Calculated properties

Task: estimate the r2SCAN result for La8Ge5Se [I-4].
Answer: states at the Fermi level 0.72 per eV per atom

Task: estimate the r2SCAN result for the Sc-Ni-Ga compound Sc3Ni3Ga [Cmcm].
Answer: states at the Fermi level 0.64 per eV per atom

Q: What does r2SCAN give for the Re-Al compound ReAl12 [Im-3]?
A: The states at the Fermi level is 0.19 per eV per atom.

Task: estimate the r2SCAN result for the Mg-Ir compound Mg8Ir [I4/mmm].
Answer: states at the Fermi level 0.33 per eV per atom

Task: estimate the r2SCAN+U result for Sr2TiNbO6 [P4/mmm].
Answer: states at the Fermi level 0.21 per eV per atom

Q: What does r2SCAN give for Ti3MoC4 (titanium molybdenum carbide) [I4/mmm]?
A: The states at the Fermi level is 0.28 per eV per atom.

Q: What does r2SCAN give for La2YIr4Ge3 (lanthanum yttrium iridium germanide) [P-4m2]?
A: The states at the Fermi level is 0.46 per eV per atom.

Q: What does r2SCAN give for ordered Mg2RhSn0.5Ge0.5 [P-6m2]?
A: The states at the Fermi level is 0.29 per eV per atom.

Q: What does r2SCAN give for Er3CoSi3 [C2/m]?
A: The states at the Fermi level is 0.56 per eV per atom.

Q: What does r2SCAN give for WCo3 [Pm-3m]?
A: The states at the Fermi level is 0.32 per eV per atom.

Task: estimate the r2SCAN result for the Ba-Mg-In compound Ba2Mg16In [R3m].
Answer: states at the Fermi level 0.45 per eV per atom

Task: estimate the r2SCAN result for La3MgZn8 [R3m].
Answer: states at the Fermi level 0.42 per eV per atom

Task: estimate the r2SCAN result for the Nb-Ir-Sn compound Nb6IrSn [Pm-3].
Answer: states at the Fermi level 1.01 per eV per atom

Q: What does r2SCAN give for AgRuO3 [Pmmm]?
A: The states at the Fermi level is 0.46 per eV per atom.

Q: What does r2SCAN give for Mn3FeGe2 (manganese iron germanide) [Ibam]?
A: The states at the Fermi level is 0.70 per eV per atom.

Q: What does r2SCAN give for the Sr-La-Pt compound SrLaPt2 [Amm2]?
A: The states at the Fermi level is 0.54 per eV per atom.

Q: What does r2SCAN give for Fe4Al11 [P-1]?
A: The states at the Fermi level is 0.19 per eV per atom.

Q: What does r2SCAN give for the Mg-Cu compound MgCu [R-3m]?
A: The states at the Fermi level is 0.44 per eV per atom.

Q: What does r2SCAN give for Ni7AlGe2 [I4/mmm]?
A: The states at the Fermi level is 0.44 per eV per atom.

Q: What does r2SCAN give for SrIr6Si4 (strontium iridium silicide) [P-6m2]?
A: The states at the Fermi level is 0.28 per eV per atom.

Q: What does r2SCAN give for Ti4NbMn [C2/m]?
A: The states at the Fermi level is 0.80 per eV per atom.

Q: What does r2SCAN give for the Pd-Ag-Bi compound Pd6Ag5Bi [Immm]?
A: The states at the Fermi level is 0.28 per eV per atom.

Q: What does r2SCAN+U+rVV10 give for Rb2CuMnI6 [Cm]?
A: The states at the Fermi level is 0.095 per eV per atom.

Task: estimate the r2SCAN result for the Ba-Sr-Ag compound BaSr2Ag2 [P21/m].
Answer: states at the Fermi level 0.70 per eV per atom